DFT results

Ni₂ZnGa (P2₁, no. 4)
functional: DFT (r2SCAN)
ΔH_f: -0.26 eV atom⁻¹

TlGe3TaO9 (P-6c2), (0001) surface
functional: HSE06, as a correction to r2SCAN
EA (HSE06): 2.07 eV